formula	symmetry	functional	theoretical smallest direct gap [eV]
Sn2SSe3	P3m1	r2SCAN+rVV10	1.208